| Formula | Symmetry | Case | Functional | Remark | Result | experiment |
|---|---|---|---|---|---|---|
| SnSrNa2I6 | R3, no. 146 | neutral v_Sr, 40-atom cell, μ_i = μ_i(pure element) | BEEF-vdW | doubtful: it includes the strain energy of another functional's geometry | formation energy 6.03 eV | - |
| Y3Te2S2 | P-1, no. 2 | neutral v_Y (next to 4 S and 2 Te), 35-atom cell, μ_i = μ_i(pure element) | r2SCAN | - | formation energy 2.43 eV | - |
| AlMo2C | R3m, no. 160 | Nb_Mo (site 2 of 2), 1 of 14 replaced | r2SCAN+rVV10 | - | density of states within about 0.4 eV of the Fermi level 0.540 states/eV per atom | - |
| PtZrGe | P63mc, no. 186 | Al_Ge, 1 of 12 replaced | r2SCAN+SOC | doubtful: it includes the strain energy of another functional's geometry | substitution energy -0.49 eV | - |
| NaO2Cl | C2/c, no. 15 | - | HSE06 | doubtful | formation energy -0.61 eV/atom | formation enthalpy -307.02 kJ/mol (298 K) |
| HfTa2C2 | Immm | - | r2SCAN | - | density of states within about 0.4 eV of the Fermi level 0.296 states/eV per atom | - |
| Ga7AsSb6 | Imm2, no. 44 | neutral As_Sb (site 2 of 3), 28 atoms/cell | r2SCANh | - | computed widest gap near the Fermi level 0.602 eV; computed gap between filled and empty levels 0.602 eV | - |
| Al2Mg5Ba | Immm, no. 71 | Si_Al, 1 of 16 replaced | PBEsol | - | density of states within about 0.4 eV of the Fermi level 0.429 states/eV per atom | - |
| Ge7Si4C3 | Cm, no. 8 | N_C (site 1 of 3), 1 of 9 replaced | GFN1-xTB (tight binding) | - | density of states within about 0.4 eV of the Fermi level 0.137 states/eV per atom | - |
| Cd4Mg2Se3S2Te | Cm, no. 8 | - | MS0 | doubtful: it includes the strain energy of another functional's geometry | energy of mixing from Mg2Cd4Se5Te and Mg2Cd4S5Te in the Cm structure -2.504 meV/atom | - |
| CdZnO2 | R3m | Se substituting for O (next to 3 Cd and 1 Zn), 1 in 16 | r2SCAN+rVV10 | - | substitution energy 2.87 eV | - |
| Cs2CeCl6 | Fm-3m | (111) surface, 6.1 Å film | PBEsol | - | computed band gap 1.91 eV | - |